GeO6Ti2 (#162), in the Ti2SnO6 lattice
functional: HSE06+BSE
binding energy of the lowest Q = 0 exciton: 0.337 eV
n at 589 nm including e–h interaction: 2.704